Formula & Symmetry & System & Theory & Distance from the P atom to its nearest neighbour, F (charge +1) [Å] & Displacement of the P atom from the lattice site (charge +1) [Å] & Distance from the P atom to its nearest neighbour, F (charge 0) [Å] & Displacement of the P atom from the lattice site (charge 0) [Å] & Distance from the P atom to its nearest neighbour, Ca (charge -1) [Å] & Displacement of the P atom from the lattice site (charge -1) [Å] \\
\hline
CaF2 & Fm-3m & P on F's site & hybrid DFT (HSE06) & 1.74 & 0.47 & 1.89 & 0.40 & 2.55 & 0.00 \\